crystal	symmetry	functional	result
MoCrSi$_{4}$	P4/mmm	r²SCAN	electrons per atom (filled shells, Mo 4d) 5.7; band centre from the Fermi level (filled shells, Mo 4d) -3.18 eV; electrons per atom (filled shells, Cr 3d) 5.6; band centre from the Fermi level (filled shells, Cr 3d) -2.25 eV; electrons per atom (filled shells, Si 3p) 2.7; band centre from the Fermi level (filled shells, Si 3p) -5.02 eV
CrMn$_{6}$GaN$_{2}$	P4/mmm	r²SCAN	permittivity at 633 nm (ε1) 5.1; permittivity at 633 nm (ε2) 15
Ag2Zn4Al	R-3m	r²SCAN	width of hyperbolic range 0.00 eV; mean interband ε2 from 800 to 2500 nm 93
LaNi3P2	C2/m	r²SCAN	resistivity times mean free path along worst axis 22.2 ×10⁻¹⁶ Ω m²; spin polarisation of current 9 %
PtZnAl$_{2}$	Cmcm	r²SCAN	wavelength (dip in reflectance) 520 nm; reflectance (dip in reflectance) 51 %
YIr$_{2}$Ga$_{2}$	I4/mmm	r²SCAN	absorption of a small sphere in water (400 to 700 nm) 16 μm²/μm³; absorption of a small sphere in water (700 to 1350 nm) 6.3 μm²/μm³
Y$_{3}$Zn$_{8}$Ga$_{3}$	Immm	r²SCAN	bulk modulus 84 GPa
FrGaO$_{2}$	Ima2	r²SCAN	calculated least direct gap 3.54 eV; calculated band gap with spin-orbit coupling 3.54 eV; calculated least direct gap with spin-orbit coupling 3.54 eV